DFT results

[HSE06-D3(BJ)//r2SCAN+rVV10] methylated amorphous SiO2 (a model of SiOCH), with 2.8 Si-CH3 and 1.4 OH per nm², reaction OH* + APTES → C9H22NO3Si* + H2O (APTES = (3-aminopropyl)triethoxysilane), 1.45 nm² cell (remark: r2SCAN+rVV10 missed its lab check on barriers; one patch of a glass that a learned potential made; the slab may have a lower form): activation energy from the adsorbed state = 1.78 eV, apparent barrier (transition state vs. separated reactants) = 0.22 eV